{"formula": "AlMe2(OiPr) adsorbed on bare rutile SnO2(110)", "case": "molecularly adsorbed at 0.78 per nm²", "xc": "r2SCAN+rVV10", "remark": "the gap nearly closes, so it's sensitive to the cell and method; at best metastable, as a reacted form is lower in r2SCAN+rVV10", "shortest O(adsorbate)-Sn(surface) bond length [angstrom]": 2.10, "shortest Al(adsorbate)-O(surface) bond length [angstrom]": 1.84, "largest Δr(Al–O) upon adsorption [angstrom]": 0.201, "largest Δr(C–O) upon adsorption [angstrom]": 0.057, "largest Δr(Al–C) upon adsorption [angstrom]": 0.019}